amorphous InGaZnO4 quenched at 270 K/ps, O atom (bonded to 1 In and 2 Ga; 3.01 Å from the defect) at interstitial H (charge -1; as a hydroxyl; nearest metals Zn at 2.6 Å, In at 2.6 Å, In at 2.7 Å, Ga at 3.0 Å and In at 3.4 Å)
functional: HSE06 on r2SCAN geometries
remark: such values missed their lab check; a learned potential made the glass; metals trap two of the electrons, and in HSE06 such forms are almost never as stable as charge +1
C_Q(¹⁷O): 5.30 MHz